When MgZnSe2 [Cm] is calculated with HISS, the transverse speed of sound in a polycrystal is 2.359 km/s and the elastic Debye temperature is 271.3 K.
When Pd3Zn [Pm-3m] is calculated with PBEsol, the mean Fermi velocity is 3.644 10⁵ m/s.
We ran r²SCAN+SOC on MgFePt2 [P4/mmm] (-0.5% biaxial strain in the (001) plane) and found that its density of states within about 0.2 eV of the Fermi level is 0.482 states/eV per atom, its largest spin moment on one atom is 3.328 μB and its largest orbital moment on one atom, in size is 0.061 μB.
We ran HSE06 on Sr2CN2F2 [P-3m1] (+1% uniaxial strain along [1-100]) and found that its volume is 17.0 Å³ per atom.
When Ca2PF [Pmmn] (+3% biaxial strain in the (001) plane) is calculated with PBEsol (remark: without LO-TO splitting), the highest zone-center phonon frequency is 318 cm⁻¹.
We ran PET-MAD-S 1.6+D3(BJ) (machine-learned potential) on HfZrSnS6 [Cm] (+1% biaxial strain in the (001) plane) and found that its volume is 23.0 Å³ per atom.
When WAu5 [Cmmm] (on the lattice of WIr5) is calculated with PET-OMAD-S (machine-learned potential) (remark: without LO-TO splitting), the highest zone-center phonon frequency is 225 cm⁻¹.
We ran B3LYP on GaCl [C2/m] (+2.4% shear strain between [100] and [010]) and found that its calculated smallest direct gap is 1.711 eV.
When SrCuSbF [P4/nmm] is calculated with r2SCAN, the volume is 20.7 Å³ per atom.
We ran DD-r²SCANH on MgCN2 [P6_3/mmc] and found that its calculated band gap is 6.52 eV.
When Sc3AlN4 [C2/m] (+1.5% biaxial strain in the (001) plane, other dimensions held) is calculated with vdW-DF2, the calculated band gap is 0.54 eV.
We ran r2SCAN on RbNaTe [P4/nmm] and found that its formation energy is -1.22 eV per atom.
When PbSn [R-3m] (-1% uniaxial strain along [1-100]) is calculated with r2SCAN, the volume is 38.6 Å³ per atom.
We ran r2SCAN on Ge5C3 [Cm] (+2% biaxial strain in the (001) plane) and found that its lowest optical phonon at the zone centre (negative if imaginary) is 81.67 cm⁻¹.
When SrMgAg2Al2 [C2/m] is calculated with PBEsol, the density of states within about 0.4 eV of the Fermi level is 0.413 states/eV per atom and the highest zone-centre vibration of the computed cell is 289.1 cm⁻¹.
We ran SevenNet-l3i5 (machine-learned potential) on AlB3Sb3As [Pm] and found that its bulk modulus is 69 GPa.